{"compound": "WPt2Ni", "space_group": "Pmmm", "method": "PET-OMat-S (machine-learned potential)", "lowest zone-center optical phonon frequency (negative if imaginary) [cm-1]": 90.71}
{"compound": "In4NAs3", "space_group": "R3m", "system": "under biaxial strain of -1.6% in the (0001) plane", "method": "DFT (r2SCAN)", "lowest zone-center optical phonon frequency (negative if imaginary) [cm-1]": 33.77}
{"compound": "C54 TiSi2", "space_group": "Fddd", "system": "under biaxial strain of -3.6% in the (001) plane", "method": "MACE-MPA-0 (machine-learned potential)", "lowest zone-center optical phonon frequency (negative if imaginary) [cm-1]": 185.8}
{"compound": "Ta6GeSi2", "space_group": "P-62m", "method": "PET-OMat-S (machine-learned potential)", "lowest zone-center optical phonon frequency (negative if imaginary) [cm-1]": -44.25}
{"compound": "HfTi2Mo", "space_group": "Immm", "method": "MACE-MPA-0 (machine-learned potential)", "lowest zone-center optical phonon frequency (negative if imaginary) [cm-1]": 104.3}
{"compound": "PdO2", "space_group": "P63mc", "system": "under biaxial strain of +0.5% in the (0001) plane", "method": "rev-vdW-DF2", "lowest zone-center optical phonon frequency (negative if imaginary) [cm-1]": 35.43, "isotropic average of the lattice thermal conductivity tensor at 300 K [W/m-K]": 174.3, "in-plane (⊥ c) lattice thermal conductivity at 300 K [W/m-K]": 259.7, "lattice thermal conductivity parallel to c (300 K) [W/m-K]": 3.443, "mean phonon thermal conductivity κ_ph at 300 K, excluding phonon-isotope scattering [W/m-K]": 209.7}
{"compound": "HgSb2S2Cl2", "space_group": "C2/m", "method": "PET-OMat-S (machine-learned potential)", "remark": "doubtful: it relaxed to a cell whose proportions differ from the given one's by over 8%", "lowest zone-center optical phonon frequency (negative if imaginary) [cm-1]": 16.33}
{"compound": "WHfMoO6", "space_group": "P312", "method": "DFT-PBEsol", "lowest zone-center optical phonon frequency (negative if imaginary) [cm-1]": 114.0}
{"compound": "Ga4NP2As", "space_group": "Cm", "method": "SevenNet-0 (machine-learned potential)", "lowest zone-center optical phonon frequency (negative if imaginary) [cm-1]": 71.66}
{"compound": "LaIrGaN", "space_group": "P4/nmm", "method": "PET-OMAD-S (machine-learned potential)", "lowest zone-center optical phonon frequency (negative if imaginary) [cm-1]": 53.37}
{"compound": "Mg4LaY", "space_group": "F-43m", "system": "-3% biaxial strain in the (110) plane", "method": "DFT (r2SCAN)", "lowest zone-center optical phonon frequency (negative if imaginary) [cm-1]": 72.54}
{"compound": "ilmenite-type MgGeO3", "method": "MACE-MPA-0+D3(BJ) (machine-learned potential)", "lowest zone-center optical phonon frequency (negative if imaginary) [cm-1]": 189.5}
{"compound": "ThSe2Cl2", "space_group": "C2/m", "system": "under biaxial strain of -1.5% in the (001) plane", "method": "MACE-MPA-0+D3(BJ) (machine-learned potential)", "lowest zone-center optical phonon frequency (negative if imaginary) [cm-1]": 52.12}
{"compound": "CdZn4Se4Te", "space_group": "R3m", "system": "under biaxial strain of +0.8% in the (11-20) plane", "method": "DFT (r2SCAN)", "lowest zone-center optical phonon frequency (negative if imaginary) [cm-1]": 26.03}
{"compound": "Pb2SSe", "space_group": "I41/amd", "method": "DFT (r2SCAN)", "lowest zone-center optical phonon frequency (negative if imaginary) [cm-1]": -29.36}
{"compound": "KAgO2", "space_group": "C2/c", "system": "+1.5% biaxial strain in (001), no Poisson relaxation", "method": "r2SCAN+D4", "lowest zone-center optical phonon frequency (negative if imaginary) [cm-1]": 96.71, "ε_∞ (isotropic average)": 3.739, "directionally averaged long-wavelength refractive index": 1.934}